Computed values

According to mBEEF, MgZn5S2Se2Te2 (#5) has a harmonic average of the effective mass of holes over crystal directions of 0.356 m_0.
At the r²SCAN level, YScN2 (#65) shows a harmonic average of the effective mass of holes over crystal directions of 0.374 m_0.
At the r2SCAN+D3(BJ) level, Sr2GeSiN4 (#82) shows a harmonic average of the effective mass of holes over crystal directions of 1.313 m_0.
According to PBEsol+D3(BJ), CsRbAu2Te2Se4 (C2) (remark: doubtful: the gap is so narrow that the bands may be inverted) has a harmonic average of the effective mass of holes over crystal directions of 0.468 m_0.
According to GGA-PBEsol, RhAsTe (Pca21) has a harmonic average of the effective mass of holes over crystal directions of 0.276 m_0, an arithmetic mean of the Voigt and Reuss shear moduli of 80.49 GPa, a Young's modulus E in the Hill approximation of 201.8 GPa, a Poisson's ratio νH in the Hill approximation of 0.253 and a longitudinal sound velocity vl (polycrystalline) of 5.292 km/s.
According to LDA, YTeI (#129) has a harmonic average of the effective mass of holes over crystal directions of 0.361 m_0.
At the GGA-PBEsol level, Sn2SiGeO8 (#119) shows a harmonic average of the effective mass of holes over crystal directions of 2.751 m_0, an arithmetic mean of the Voigt and Reuss shear moduli of 80.37 GPa, a Young's modulus E in the Hill approximation of 212.3 GPa, an elastic stiffness constant C11 of 340.6 GPa and an elastic stiffness constant C12 of 73.59 GPa.
According to TASK, RbAuO2 (#12) has a harmonic average of the effective mass of holes over crystal directions of 1.553 m_0 and a median photon energy of the optical transitions of 7.428 eV.
At the r²SCAN level, MgPb4Te3SSe (Cm) shows a harmonic average of the effective mass of holes over crystal directions of 0.194 m_0, a largest normal-mode wavenumber at the simulation cell's Brillouin-zone center of 191.1 cm-1 and a mixing enthalpy with respect to C2/m MgPb4S4Se and C2/m MgPb4Te4Se of 21.38 meV per atom.
At the rMGGAC level, Cs2Rb2TeHI (#44) shows a harmonic average of the effective mass of holes over crystal directions of 1.853 m_0.
According to OFR2, Fr2LuAgI2Br4 (I4/mmm) has a harmonic average of the effective mass of holes over crystal directions of 0.562 m_0.
According to r²SCAN, Sr3TaN3 (Cmcm) (remark: doubtful) has a harmonic average of the effective mass of holes over crystal directions of 1.379 m_0.